Compound & Case & Theory & Result \\
\hline
one Cs atom on free-standing monolayer 1H-WS2 with O in place of one S of the upper face & where it lands from above & r2SCAN+rVV10 & Bader charge of Cs 0.92 e; minimum Cs–O distance 2.77 Å; minimum Cs–W distance 4.23 Å \\
one Cs atom on suspended single-layer h-BN with a 21.8° tilt GB made of 5-7 rings, N-N bonded & landing site for approach from below & r2SCAN+rVV10 & Bader charge of Cs 0.22 e; μ_Cs (Hirshfeld) 0.71 μ_B; total spin magnetic moment 1 μ_B; minimum Cs–N distance 3.33 Å \\